Simulation summary

[r2SCAN] CeN (cerium nitride) in Fm-3m (remark: the magnetic order is undecided): net magnetic moment = 0.34 μB per atom